## Si in Fd3̄m, no. 227, substitutional W on the Si site at the interstitial-type Frank partial dislocation, Burgers vector 1/3⟨111⟩, line along ⟨110⟩, fault plane (111), core structure: 5/7 ring, with every atom fourfold, one defect per 15.4 Å of line
HSE06 on r²SCAN geometries results
remark: not checked against measurements
most stable charge state (at the core, Fermi level at mid-gap): 0.00 e
most stable charge state (in the bulk, Fermi level at mid-gap): 0.00 e
transition level above the bulk valence band (0/-1, at the core): 0.75 eV
transition level above the bulk valence band (0/-1, in the bulk): 1.11 eV